Computed values

| Crystal | Symmetry | System | Theory | Remark | Result |
|---|---|---|---|---|---|
| CaPd$_{12}$Sn$_3$ | P4/mmm | - | PBEsol | - | elastic constant C33 203.3 GPa; elastic constant C44 77.82 GPa; Poisson's ratio (Hill average) 0.343 |
| YCo$_2$Si$_2$(100) | I4/mmm | 9.6 Å slab | SCAN+rVV10 | doubtful: it includes the strain energy of another functional's geometry | surface energy 2.6 J/m² |
| LiAg$_3$Pb$_4$Te$_4$F$_4$ | I$\bar{4}$2m | - | HSE06 | - | calculated band gap 1.6 eV |
| Na2UF6 | P321 | neutral Na vacancy, 27-atom cell | PBEsol | - | mean outward shift of the defect site's first shell of neighbours 0.110 Å; largest shift of a host atom 0.327 Å |
| Mg4In2N | I41/amd | (110) surface, 4.6 Å film | r2SCAN+rVV10 | - | work function 3.8 eV |
| As4S3O | P1 | - | rVV10 | - | mean distance from O to its 2 nearest neighbours 1.889 Å |
| Co$_5$Ni$_3$ | Cmmm | - | PBEsol | - | magnetic moment 1.3 μB per atom |
| In$_4$AlN$_3$P$_2$(11$\bar{2}$0) | R3m | 7.3 Å slab | HISS+SOC | - | calculated band gap 1.7 eV |